reduced-density amorphous InGaZnO₄ (ρ = 4.75 g cm⁻³), Ga atom (bonded to 4 O; 3.82 Å from the defect) at interstitial H (charge +1; as a hydroxyl; nearest metals Zn at 2.3 Å, Zn at 2.4 Å, In at 2.6 Å, Zn at 2.7 Å and Ga at 2.9 Å); r²SCAN (remark: such values missed their lab check; a learned potential made the glass); quadrupole coupling C_Q of ⁷¹Ga 17.9 MHz; field-gradient asymmetry η 0.75